Computed values

[r²SCAN] trigonal Zr16N17 [P-3m1]: magnetization M = 0.00 μ_B/atom
[r²SCAN] rhombohedral ordered Mg0.5Cd0.5O [R-3m]: magnetization M = 0.00 μ_B/atom
[r²SCAN+rVV10] cubic Na3PoF [Pm-3m]: magnetization M = 0.00 μ_B/atom
[r²SCAN] Sc4Ir3Tl2 [Cmmm]: magnetization M = 0.00 μ_B/atom
[r²SCAN+rVV10] rhombohedral Y3ThN4 [R-3m]: magnetization M = 0.00 μ_B/atom
[r²SCAN+U] cubic Ba4Cu3O6(SO4) [I-43m]: magnetization M = 0.00 μ_B/atom
[r²SCAN] tetragonal Mn3Al2Bi [P4/nmm]: magnetization M = 0.00 μ_B/atom
[r²SCAN] monoclinic Ga2Ge2O7 [P2/m]: magnetization M = 0.00 μ_B/atom
[r²SCAN] Ir28Zn28B [C2/m]: magnetization M = 0.00 μ_B/atom
[r²SCAN+rVV10] Rb2NaRuBr6 [P21/c]: magnetization M = 0.05 μ_B/atom
[r²SCAN] cubic ScTa3N6 [Ia-3]: magnetization M = 0.00 μ_B/atom
[r²SCAN+rVV10] rhombohedral Ti3C2O2 [R-3m]: magnetization M = 0.00 μ_B/atom